r2SCAN+SOC predicts that ScPt2Si (Cmcm, no. 63) (remark: The undoped crystal's own electrons and holes change the coefficient by 10 μV/K or more up to 10²¹ per cm³ at 300 K, up to 10²¹ at 600 K and up to 10²¹ at 900 K, and the second set's often at heavier doping and lower temperature too. Those values hang on the overlap, and on giving electrons and holes the same relaxation time) has a undoped conductivity over relaxation time (c, 300 K) of 140 ×10¹⁸ per Ω m s, a undoped conductivity over relaxation time (c, 600 K) of 140 ×10¹⁸ per Ω m s and a undoped conductivity over relaxation time (c, 900 K) of 150 ×10¹⁸ per Ω m s.
r²SCAN gives Na2AgF4 (P21/c, no. 14) a rms displacement along one axis at 298 K (Na) of 0.129 Å, a rms displacement along one axis at 298 K (Ag) of 0.112 Å and a rms displacement along one axis at 298 K (F) of 0.132 Å.